Computed values

DFT (LDA) run on tetragonal ordered MgMnS₀.₅Se₀.₅Te (space group P4mm, no. 99) (remark: not the ground state) finished: electronic DOS in a window of about ±0.2 eV centered on the Fermi energy = 0.166 states/eV per atom, spin polarization near the Fermi level = -3.45 %, largest local magnetic moment (spin contribution) = 4.787 Bohr magnetons